DFT results

r2SCAN predicts that BaPdPtSn₂ intermetallic (space group P4/nmm) has a Ba 5d projected DOS at the Fermi level (states/eV per Ba atom) of 0.56, a Pd 4d projected DOS at the Fermi level (states/eV per Pd atom) of 0.27, a Pt 5d projected DOS at the Fermi level (states/eV per Pt atom) of 0.23, a Sn 5s projected DOS at the Fermi level (states/eV per Sn atom) of 0.044 and a Sn 5p projected DOS at the Fermi level (states/eV per Sn atom) of 0.60. r2SCAN gives the calcium aluminum arsenide CaAlAs (space group Pnma) a Ca 3d projected DOS at the Fermi level (states/eV per Ca atom) of 0.049, an Al 3p projected DOS at the Fermi level (states/eV per Al atom) of 0.11, an As 4s projected DOS at the Fermi level (states/eV per As atom) of 0.014 and an As 4p projected DOS at the Fermi level (states/eV per As atom) of 0.039. r2SCAN gives the yttrium platinum antimonide YPt₆Sb (space group P4/mmm) an Y 4d projected DOS at the Fermi level (states/eV per Y atom) of 0.063, a Pt 5d projected DOS at the Fermi level (states/eV per Pt atom) of 0.40, a Sb 5s projected DOS at the Fermi level (states/eV per Sb atom) of 0.007 and a Sb 5p projected DOS at the Fermi level (states/eV per Sb atom) of 0.23. r2SCAN gives MgCo₂Ga intermetallic (space group P4/mmm) a Co 3d projected DOS at the Fermi level (states/eV per Co atom) of 0.64, a Ga 4s projected DOS at the Fermi level (states/eV per Ga atom) of 0.010 and a Ga 4p projected DOS at the Fermi level (states/eV per Ga atom) of 0.17. r2SCAN predicts that Ti₃Ni₂Ga₃ intermetallic (space group P6̄2m) has a Ti 3d projected DOS at the Fermi level (states/eV per Ti atom) of 1.04, a Ni 3d projected DOS at the Fermi level (states/eV per Ni atom) of 0.53, a Ga 4s projected DOS at the Fermi level (states/eV per Ga atom) of 0.028 and a Ga 4p projected DOS at the Fermi level (states/eV per Ga atom) of 0.17. r2SCAN+rVV10 predicts that the barium gallium bismuth arsenide Ba₂GaBiAs (space group P2₁/m) has a Ba 5d projected DOS at the Fermi level (states/eV per Ba atom) of 0.43, a Ga 4s projected DOS at the Fermi level (states/eV per Ga atom) of 0.13, a Ga 4p projected DOS at the Fermi level (states/eV per Ga atom) of 0.50, a Bi 6s projected DOS at the Fermi level (states/eV per Bi atom) of 0.042, a Bi 6p projected DOS at the Fermi level (states/eV per Bi atom) of 0.35 and an As 4s projected DOS at the Fermi level (states/eV per As atom) of 0.006. r2SCAN predicts that La2TiRh4Si3 (space group P-4m2) has a La 5d projected DOS at the Fermi level (states/eV per La atom) of 0.59, a La 4f projected DOS at the Fermi level (states/eV per La atom) of 0.081, a Ti 3d projected DOS at the Fermi level (states/eV per Ti atom) of 1.10, a Rh 4d projected DOS at the Fermi level (states/eV per Rh atom) of 0.31 and a Si 3p projected DOS at the Fermi level (states/eV per Si atom) of 0.33. r2SCAN gives Y₂Al₂Sn intermetallic (space group P4/mbm) an Y 4d projected DOS at the Fermi level (states/eV per Y atom) of 0.46, an Al 3p projected DOS at the Fermi level (states/eV per Al atom) of 0.17, a Sn 5s projected DOS at the Fermi level (states/eV per Sn atom) of 0.059 and a Sn 5p projected DOS at the Fermi level (states/eV per Sn atom) of 0.14.